{"formula": "HfVSnS6", "sg": "Cm", "case": "free-standing 2D crystal, 1 layer", "xc": "HSEsol", "CBM depth below vacuum [eV]": 5.8}
{"formula": "Rb4OBr2", "sg": "I4/mmm", "case": "(1 0 0) face, 13.5 Å film", "xc": "HSE06", "CBM depth below vacuum [eV]": 1.4}
{"formula": "CaAg2SiSe4", "sg": "I222", "case": "(1 0 0) face, 7.0 Å film", "xc": "HISS", "CBM depth below vacuum [eV]": 4.0}
{"formula": "RhSbS", "sg": "P2_13", "case": "(0 0 1) face, 6.0 Å film", "xc": "r2SCAN", "CBM depth below vacuum [eV]": 4.5}